Computed values

Crystal; Space group; measured; Theory; Result
cubic AlLiCs₂F₆; Fm-3m; -; DFT-r2SCAN; formation energy -3.38 eV atom⁻¹
rhombohedral InF₃; R-3c; density 4.39 g/cm³ (hexagonal, 298 K), cohesive energy 4.31 eV per atom (heats of formation); DFT-r2SCAN; "density 4.82 g/cm3; energy above the convex hull of competing phases -919 meV per atom; cohesion energy 4.06 eV atom⁻¹"
nepheline (NaAlSiO4); P63; static permittivity 6.82 (nepheline, natural mineral); r2SCAN+rVV10; total (electronic + ionic) dielectric constant 6.8
trigonal RhCoNa₂O₄; P-3m1; -; r2SCAN+U; formation energy -1.43 eV atom⁻¹